First-principles data

## Sr8As5Br (I-4), (110) surface, another cut
r2SCAN+rVV10 results
remark: may be polar
E_surf: 0.77 J/m2

## HfTi2O6(110) surface (P42/mnm, no. 136)
DFT (r2SCAN) results
E_surf: 0.74 J/m2

## VWTc2(110) surface (Fm-3m, no. 225)
DFT (PBEsol) results
E_surf: 3.16 J/m2

## Rb2Mo3O9(TeO3) (R3, no. 146), (2-1-13) facet
DFT (r2SCAN) results
remark: perhaps lowered by a distortion
E_surf: 0.32 J/m2

## cubic CsK2Sb(100) surface
r2SCAN+rVV10 results
E_surf: 0.41 J/m2

## SrPbHg6Ti8O24 (R3), (10-11) surface
DFT (r2SCAN) results
E_surf: 0.61 J/m2

## Cd5Te4S(11-23) surface (R3m, no. 160)
r2SCAN+rVV10 results
E_surf: 0.43 J/m2

## CsAuZn2 (R3m), (01-18) surface
DFT (r2SCAN) results
E_surf: 0.47 J/m2

## Y5In2O2 (Imma), (121) surface
DFT (r2SCAN) results
E_surf: 0.99 J/m2

## KLuMo2O8 (Pbcn), (021) surface
DFT (r2SCAN) results
E_surf: 0.43 J/m2

## CuS(331) surface (F-43m, no. 216)
DFT (r2SCAN) results
E_surf: 0.61 J/m2

## TiTaO3N(101) surface (P212121, no. 19)
DFT (r2SCAN) results
E_surf: 1.34 J/m2

## CsGaBr4(211) surface (Pna21, no. 33)
DFT (r2SCAN) results
E_surf: 0.08 J/m2

## Cs3Al3OSe4S(101) surface (P21/c, no. 14)
DFT (r2SCAN) results
E_surf: 0.21 J/m2

## WRuOs(113) surface (Ama2, no. 40)
DFT (r2SCAN) results
E_surf: 3.12 J/m2

## Th3P4-type La3Se4(321) surface
DFT (r2SCAN) results
E_surf: 0.65 J/m2

## (BF3)(CF4)2(ClO2F) (P1, no. 1), (001) facet
r2SCAN+rVV10 results
E_surf: 0.08 J/m2

## Ba2AgF8(015) surface (Immm, no. 71)
DFT (r2SCAN) results
remark: perhaps lowered by a distortion
E_surf: 0.38 J/m2

## famatinite Cu3SbS4 (I-42m), (112) surface
DFT (r2SCAN) results
E_surf: 0.33 J/m2

## NiMoN2(10-12) surface (P63/mmc, no. 194)
DFT (r2SCAN) results
E_surf: 2.46 J/m2

## La2BiTe3(001) surface (P-4m2, no. 115)
r2SCAN+rVV10 results
E_surf: 0.52 J/m2

## CuBe2GaTe4(110) surface (I-4, no. 82)
DFT (r2SCAN) results
remark: may be polar
E_surf: 0.46 J/m2

## Mn3Co3Ge2P(10-11) surface (P-62m, no. 189)
DFT (r2SCAN) results
E_surf: 1.53 J/m2

## SrPtO2(010) surface (Pmmm, no. 47)
DFT (r2SCAN) results
E_surf: 0.89 J/m2

## ScCuZnAsP(01-13) surface (P3m1, no. 156)
DFT (r2SCAN) results
E_surf: 0.78 J/m2

## KAl2GeAs (P2/m), (001) surface
r2SCAN+rVV10 results
E_surf: 0.57 J/m2

## PdCuGe(30-32) surface (P-62m, no. 189)
DFT (r2SCAN) results
E_surf: 0.90 J/m2

## HfAl4C4 (P63mc), (20-21) surface
DFT (r2SCAN) results
remark: may be polar
E_surf: 2.08 J/m2

## TiTaRe2(10-11) surface (R-3m, no. 166)
DFT (PBEsol) results
E_surf: 3.63 J/m2

## joegoldsteinite (MnCr2S4), (110) facet
DFT (r2SCAN) results
E_surf: 1.04 J/m2

## CH3BO2N2 (P21), (001) surface
r2SCAN+rVV10 results
E_surf: 0.20 J/m2

## Li2CuIn2AlTe6(106) surface (I-42d, no. 122)
DFT (r2SCAN) results
E_surf: 0.37 J/m2